Calculated properties

[hybrid DFT (HSE06)] NaCl-type MgPo: calculated smallest direct gap = 1.20 eV
[DFT (r2SCAN)] RuCsClO6 [C2]: calculated smallest direct gap = 1.09 eV
[hybrid DFT (HSE06)] Cu2P2O7 [Fdd2]: calculated smallest direct gap = 4.11 eV
[hybrid DFT (HSE06)] InCsO2 [I-42d]: calculated smallest direct gap = 3.37 eV